Calculated properties

PET-OMat-S (machine-learned potential) gives the K_Sr defect in Ca3LaSr2Te6 (C2/m) (1 in 6) an energy of substitution of 0.65 eV.
r2SCAN gives Ge5SnTe6 (Cm) a cell length a of 7.827 Å, a unit-cell edge length b of 4.232 Å and a c of 20.94 Å.
r2SCAN predicts that Br5ClCs2Ir (I4mm) has an electronic density of states near the Fermi level (within about 0.4 eV) of 0.578 states/eV per atom, an electron spin polarization in an energy window around E_F of -53.04 % and a highest spin moment of any atom of 0.559 Bohr magnetons.
r2SCAN+SOC gives the (001) surface of Pd2AuCu2 (C2/m) (4.3 Å film) (remark: doubtful: it includes the strain energy of another functional's geometry) a surface energy σ of 1.78 J m⁻².
HSE06 predicts that the Na_Ba defect (site 2 of 2) in Ba3HfO9Sn2 (P-3m1) (1 in 9) (remark: doubtful) has a net spin magnetic moment per cell of 0.973 Bohr magnetons.
HSE06 predicts that Al4As2GaSb3 (0 1 0) (Cm) (4.2 Å film) has an EA of 3.55 eV.
HSE06 predicts that Au2Ge3Sr2 (Cmcm) (remark: doubtful: it includes the strain energy of another functional's geometry) has an E_form of -0.54 eV/atom.
mBEEF gives BiGaSn2 (I-42d) an electronic density of states near the Fermi level (within about 0.2 eV) of 0.112 states/eV per atom.
PBEsol predicts that the neutral He_i defect in GeIn2O6Zn (R3) (40-atom cell, from the pure elements) has a defect formation enthalpy ΔH_f of 1.27 eV.
HSE06 gives Al4PAsSb2 (P3m1) a calculated max. energy gap near E_F of 1.034 eV and a calculated occupied-unoccupied gap of 1.034 eV.
SevenNet-l3i5 (machine-learned potential) gives F5HHfK2 (Amm2) (remark: doubtful: the cell and its end members may not have kept one structure) an alloy formation enthalpy from the P-62m parent compounds K2HfH6 and K2HfF6 of 13.97 meV/atom.
PBEsol predicts that PS2Sc4Si (1 0 0) (I-4m2) (10.5 Å film) has a surface energy σ of 0.81 J m⁻².
Measurements on undoped CdS (P63mc) find a band gap of 2.4 eV (bulk). CAM-B3LYP predicts that Ti substituting for Cd in wurtzite CdS (P63mc) (12.5% Ti) (remark: doubtful) has a calculated max. energy gap near E_F of 3.461 eV.
HSE06 gives the S_O defect (3-fold site) in MgNi4O8 (R-3m) (1 in 16) (remark: not the ground state; doubtful: it includes the strain energy of another functional's geometry) an energy of substitution of 1.02 eV.
HSE06 gives a slab model of the (110) surface of KNa2P (about 8 Å thick (on the ordered crystal's own axes)) an ionization potential (IP) of 3.25 eV.
r2SCAN gives the (110) surface of Ti4TaRu5 (P4/mmm) (8.7 Å film) a vacuum work function of 4.60 eV.
r2SCAN predicts that a neutral Si vacancy (site 2 of 2) in Ge4Si (Cm) (50-atom cell, Ge-rich) (remark: doubtful: the cells may differ in a second way, such as a distortion that only some of them made, so their differences needn't come from the stated change) has a defect formation enthalpy ΔH_f of 3.13 eV.
PBEsol gives Al8Co3Cu2 (1 1 0) (Cmmm) (6.5 Å film) a surface energy σ of 1.57 J m⁻².
LDA gives a sheet of LuSbI6 (C2) (1 layer) an EA of 3.76 eV.
HISS predicts that Fr2Ni3S4 (1 1 0) (Fmmm) (5.1 Å film) has a calculated band gap E_g of 0.86 eV.
In the lab, Mg0.5Zn0.5O (alloy) shows a band gap of 4.5 eV (film). PBEsol predicts that MgO2Zn (1 0 0) (Pmmn) (4.5 Å film) has a calculated band gap E_g of 0.00 eV.
PET-MAD-S 1.6 (machine-learned potential) predicts that AsCsKMg2Sb (Imm2) has a G_H of 14.40 GPa, a VRH-averaged elastic modulus E of 34.73 GPa, a highest zone-center phonon frequency of the computed cell of 300.7 1/cm, an alloy formation enthalpy from the P4mm parent compounds CsKMg2Sb2 and CsKMg2As2 of 9.065 meV/atom, a Poisson's ratio ν_H in the Hill approximation of 0.206 and an aggregate compressional wave velocity V_P of 3.294 km s⁻¹.
PET-OMAD-S (machine-learned potential) gives GePbSi5Sn (Cm) an E_form of 0.19 eV/atom.
rVV10 gives a 2D form of Mo4S4Se6W (Cm) (2 layers) (remark: doubtful) an ionization potential (IP) of 5.53 eV.
r2SCAN gives the Zr_Np defect (site 2 of 2) in neptunium (P4/nmm) (1 in 32) an energy of substitution of 1.49 eV.
PBEsol predicts that BiC2Y4Zn (11-20) (P-6m2) (7.2 Å film) has an electronic density of states near the Fermi level (within about 0.2 eV) of 0.369 states/eV per atom.
HSE06 predicts that the neutral Au_Sn defect (site 3 of 3) in Au3CuNi2Sn6 (P-3m1) (36-atom cell) has an electronic density of states near the Fermi level (within about 0.4 eV) of 0.313 states/eV per atom.
LDA predicts that the Cl_N defect (next to 6 Hf) in CHf3N2Zr (R3m) (1 in 8) (remark: doubtful: it includes the strain energy of another functional's geometry) has an energy of substitution of 3.71 eV.
HSE06 gives the C_N defect in Ga2NV3 (P4_132) (1 in 4) an energy of substitution of 1.00 eV.
TM predicts that the Hf_Sc defect (next to 2 As, 3 P and 1 Sb) in As2P3SbSc6 (P-1) (1 in 18) (remark: doubtful: it includes the strain energy of another functional's geometry) has an energy of substitution of 0.33 eV.
r2SCAN gives the (001) surface of Hf8Al (I4/mmm) (4.3 Å film) a calculated band gap E_g of 0.00 eV.
r2SCAN predicts that AgBr2I (C2/m) has a shortest interatomic contact of 2.740 Å.